{"compound": "aqueous species Ca(C₆H₅O₇)(OH)(H₂O)₃²⁻", "system": "distorted capped trigonal prismatic, singlet, ligand bound by 1 alcohol OH and 2 carboxyl O, protonated at coordinated alcohol O; ligand, in any protonation state: citrate", "method": "B3LYP-D4/C-PCM with no outer waters", "shortest Ca–O(carboxyl) bond length [Å]": 2.342, "greatest interatomic distance between calcium and a carboxyl oxygen bonded to it [Å]": 2.359, "length of the Ca–OH bond to the ligand's alcohol group [Å]": 2.357, "shortest Ca–O_w bond distance [Å]": 2.403, "largest Ca–O_w bond distance [Å]": 2.538, "d(Ca–OH) [Å]": 2.411}